trigonal Fr2PbF6 (francium lead fluoride) (P-3m1) was studied in r²SCAN, where its average Fr Bader charge equals 0.96 e, its average Pb Bader charge equals 2.47 e and its average F Bader charge equals -0.73 e.
Within r²SCAN, tetragonal YIr2P (yttrium iridium phosphide) (I41/amd) is found to have an average Y Bader charge of 1.83 e, an average Ir Bader charge of -0.84 e and an average P Bader charge of -0.15 e.
orthorhombic I1 Nb1 O2 (Pnma) was studied in r²SCAN+rVV10, where its average Nb Bader charge equals 2.68 e, its average O Bader charge equals -1.14 e and its average I Bader charge equals -0.41 e.
Within r²SCAN, trigonal F6 In2 Si1 (P-3m1) is found to have an average In Bader charge of 0.96 e, an average Si Bader charge of 3.41 e and an average F Bader charge of -0.89 e.